Simulation summary

bare TiSi₂ (001) substrate (C54 phase), surface Ti atom (bonded to 8 Si, and to O of the adsorbate; level with the adsorbate-free surface's top heavy atom; one of 2 alike) beside intact adsorbed acetylacetone (enol), coverage 0.64 per nm² by PBEsol ΔSCF on r2SCAN+rVV10 geometries (remark: its lab check passed, but had no case like this; the thin slab distorts; the surface is metastable, as it has a lower form) -> XPS chemical shift of Ti 2p3/2 from the substrate component 0.65 eV
bare TiN(100), surface Ti atom (bonded to 5 N, and to N of the adsorbate; 0.1 Å below the adsorbate-free surface's top heavy atom) beside intact adsorbed NEt3, coverage 0.86 per nm² by r2SCAN ΔSCF on r2SCAN+rVV10 geometries (remark: its lab check passed, but had no case like this) -> XPS chemical shift of Ti 2p3/2 from the substrate component 0.18 eV, initial-state contribution to the substrate-referenced titanium 2p3/2 binding-energy shift 0.29 eV, final-state term of ΔE_B(Ti 2p3/2) relative to the substrate peak -0.11 eV